First-principles data

Within r²SCAN, the (10-10) surface plane of sudburyite (PdSb) [P63/mmc] is found to have a specific surface energy of 0.74 J/m2.
a FeTbO3(11-20) slab [R-3] was studied in r2SCAN+U, where its specific surface energy equals 1.09 J/m2.
Within r2SCAN+rVV10, the (100) surface of RbH2I3O9 [P1] is found to have a specific surface energy of 0.34 J/m2.
a Nb5K2O9(001) slab [P4/mmm] was studied in r²SCAN, where its specific surface energy equals 0.95 J/m2.
Within r²SCAN, a CoTiZr(013) slab [Pnma] (NM calculation) is found to have a specific surface energy of 2.16 J/m2.
Within r2SCAN+D4, a Sb3AsTe6(10-3) slab [P21/m] is found to have a specific surface energy of 0.18 J/m2.
Within r2SCAN+rVV10, an In3Ca4Ge4(40-3) slab [C2/m] is found to have a specific surface energy of 0.86 J/m2.
Within r²SCAN, the (211) surface of BaMg2F6 [Pnma] is found to have a specific surface energy of 0.65 J/m2.
Within r²SCAN, the (100) surface of Y3CBi [Cmmm] is found to have a specific surface energy of 0.91 J/m2.
an ilmenite-type TiZnO3(10-17) slab [R-3] was studied in r2SCAN+U, where its specific surface energy equals 0.84 J/m2.
Within r²SCAN, a Bi2MgSr(105) slab [I4/mmm] is found to have a specific surface energy of 0.50 J/m2.
The (013) surface of ZrSnSe4 [Imm2] was studied in r²SCAN, where its specific surface energy equals 0.16 J/m2.
Within r²SCAN, the (111) surface of Ca2LaAgF8 [P4/mmm] is found to have a specific surface energy of 0.45 J/m2.
Within r²SCAN, a Sn8Ni7(10-2) slab [P2/m] (NM calculation) is found to have a specific surface energy of 1.05 J/m2.
a CaSr2Sb2(121) slab [Ibam] was studied in r2SCAN+rVV10, where its specific surface energy equals 0.64 J/m2.
Within r²SCAN, a Pd5Fe2(11-3) slab [C2/c] is found to have a specific surface energy of 1.67 J/m2.
an Ag3NSeO3(10-14) slab [R3c] was studied in r2SCAN+rVV10 (remark: may be polar), where its specific surface energy equals 0.78 J/m2.
The (01-12) surface of Bi4In2S9 [P-3c1] was studied in r2SCAN+rVV10, where its specific surface energy equals 0.40 J/m2.
a PdK2F4(11-1) slab [C2/m] was studied in r2SCAN+rVV10, where its specific surface energy equals 0.31 J/m2.
a VLaN3(310) slab [C2/m] was studied in r²SCAN (remark: may be polar), where its specific surface energy equals 1.02 J/m2.
The (100) surface of CaCr2O4 [Pnma] was studied in r²SCAN, where its specific surface energy equals 1.74 J/m2.
a MAX-phase InZr2N(10-11) slab was studied in r²SCAN, where its specific surface energy equals 1.58 J/m2.
an ordered Hf0.75Zr0.25O2(112) slab [I-42m] was studied in r²SCAN, where its specific surface energy equals 1.35 J/m2.
Within r2SCAN+rVV10, an InY3Se6(110) slab [Cmc21] is found to have a specific surface energy of 0.61 J/m2.
Within r2SCAN+rVV10, a SiSeS(100) slab [P21/c] is found to have a specific surface energy of 0.12 J/m2.
Within r²SCAN, a GaPO4(112) slab [I-4] is found to have a specific surface energy of 0.99 J/m2.
a Bi2InAu3(310) slab [Cmcm] was studied in r2SCAN+rVV10, where its specific surface energy equals 0.71 J/m2.
a NbCl4(31-2) slab [C2/m] was studied in r2SCAN+rVV10, where its specific surface energy equals 0.24 J/m2.
The (113) surface of SrMg2UN4 [Fmm2] was studied in r²SCAN (remark: may be polar), where its specific surface energy equals 1.20 J/m2.
Within r²SCAN, a Zr2GeTe(10-12) slab [P63/mmc] is found to have a specific surface energy of 1.25 J/m2.
Within r2SCAN+rVV10, a kesterite SnBeCu2S4(102) slab (remark: may be polar) is found to have a specific surface energy of 0.76 J/m2.
Within r²SCAN, a Ti2SrO5(20-1) slab [C2] is found to have a specific surface energy of 1.02 J/m2.